Computed values

DFT (PBE) run on ordered InAs0.5Sb0.5 (space group Pmn2_1) finished: formation energy from the elements = -0.17 eV/atom